Computed values

At the r2SCAN level, the substitutional-interstitial W-C pair (W on the Ru site) in Ru (P6_3/mmc, hexagonal) (supercell of 96 sites, pair distance 3.60 Å, 2 shared host neighbours, C with 6 neighbouring Ru) (remark: not checked against measurements) shows a binding energy of the complex (positive if association is favoured) of 0.042 eV. According to r2SCAN, the substitutional-interstitial Ta-N pair (Ta on the Mo site) in Mo (Im-3m, cubic) (108-atom host supercell) (remark: not checked against measurements) has a binding energy of the lowest-energy configuration found (positive = attractive) of 0.254 eV.